DFT results

r²SCAN predicts that orthorhombic B3MoSc (Cmcm) has an unscreened Drude plasma energy of 3.57 eV, an unscreened plasma energy (minimum over polarisation directions) of 2.98 eV, a lowest plasmon energy of 22.50 eV, a total solar absorptance of an opaque surface of 44 %, a visible light transmittance of a 10 nm film of 24 % and a spectral width of the hyperbolic regime of 0.00 eV.